When Pb substituting for Al in YAlO3 (Pnma) (1 in 8) is calculated with r2SCAN+rVV10, the cell spin magnetic moment is 1 μB and the max. atomic spin moment m_s is 0.220 μB.